According to RPBE, Cu substituting for Al at the (112)[1-10] symmetric tilt grain boundary in θ-CuAl2 (one antisite atom per 0.83 nm²) (remark: not checked against measurements; the fracture surfaces are metastable) has a Rice-Wang Δ(2γ_int) per antisite atom, negative if embrittling, with the antisite atom at its most stable site on either fracture surface of -0.11 eV. According to DFT (PBEsol), Al substituting for Sc at the Σ5 (210)[001] symmetric tilt grain boundary in L12 Al3Sc (one antisite atom per 1.12 nm²) (remark: not checked against measurements) has a Rice-Wang Δ(2γ_int) per antisite atom, negative if embrittling, with the antisite atom at its most stable site on either fracture surface of -0.47 eV. According to r2SCAN meta-GGA, W substituting for Si at the coincidence interface of tetragonal WSi2(110) with Ta-terminated WC-type TaN(0001) (one antisite atom per 0.71 nm², matched at 4:9 surface cells, rotated by 0.2°, TaN strained by 3.1% and 2.3%) (remark: this method missed its lab check; an idealized interface, with no sites tried inside the TaN; the host has moments that may be an artifact; the conductor would break within itself first) has a negative of the Rice–Wang embrittling potency for an antisite atom on the WSi2 fracture surface of -0.35 eV and an antisite-induced change in the work of separation per area, WSi2 fracture surface of -0.08 J/m². At the RPBE level, Al substituting for Ru at the metastable form of the coincidence interface of RuAl(110) with O-terminated α-quartz SiO2(0001) (interface area per antisite atom 1.26 nm², commensurate at 10:6 surface cells, 0° twist, SiO2 strains 1.1% / -1%) (remark: the same calculation in r2SCAN missed its lab check; an idealized interface, with no sites tried inside the SiO2; the partner has distorted; the clean interface may be only metastable; the host has moments that may be an artifact; the interface was relaxed in a higher electronic state; the conductor would break within itself first; the fracture surfaces are metastable; the bare oxygen-rich face may have a lower form) shows a negative of the Rice–Wang embrittling potency for an antisite atom on the RuAl fracture surface of 0.77 eV. According to r2SCAN meta-GGA, Cu substituting for Al at the coincidence interface of Al-terminated θ-CuAl2(001) with O-terminated α-quartz SiO2(0001) (one antisite atom per 1.08 nm², matched at 3:5 surface cells, rotated by 15°, SiO2 strained by 3.5% and -0.4%) (remark: this method missed its lab check; an idealized interface, with no sites tried inside the SiO2; the partner has distorted; a lower structure may exist; the conductor would break within itself first; the fracture surfaces are metastable; the bare oxygen-rich face may have a lower form) has a negative of the Rice–Wang embrittling potency for an antisite atom on the CuAl2 fracture surface of 0.21 eV and an antisite-induced change in the work of separation per area, CuAl2 fracture surface of 0.03 J/m². According to RPBE, Si substituting for Ti at the metastable form of the coincidence interface of C54 TiSi2(001) with N-terminated wurtzite AlN(000-1) (one antisite atom per 0.79 nm², matched at 4:9 surface cells, rotated by 0.1°, AlN strained by 2.5% and 1.9%, with a the shortest axis and c the longest) (remark: the same calculation in r2SCAN missed its lab check; an idealized interface, with no sites tried inside the AlN; the clean interface may be only metastable; the conductor would break within itself first) has a negative of the Rice–Wang embrittling potency for an antisite atom on the TiSi2 fracture surface of -0.32 eV. According to RPBE, Al→Ir substitution (Al in place of Ir) at the Σ3 (111)[1-10] symmetric tilt GB in CsCl-structure IrAl (antisite coverage of 1 atom per 0.62 nm²) (remark: not checked against measurements; the fracture surfaces are metastable) has a Rice-Wang Δ(2γ_int) per antisite atom, negative if embrittling, with the antisite atom at its most stable site on either fracture surface of -1.09 eV. At the r2SCAN meta-GGA level, Mo substituting for Si at the coincidence interface of tetragonal MoSi2(110) with Ru(0001) (one antisite defect in every 1.24 nm², 7:19 surface cells coincident, 4.2° twist, Ru lattice strained by 1.6% and 1.3%) (remark: this method missed its lab check; an idealized interface, with no sites tried inside the Ru; the conductor would break within itself first) shows a negative of the Rice–Wang embrittling potency for an antisite atom on the MoSi2 fracture surface of -0.19 eV and an antisite-induced change in the work of separation per area, MoSi2 fracture surface of -0.02 J/m².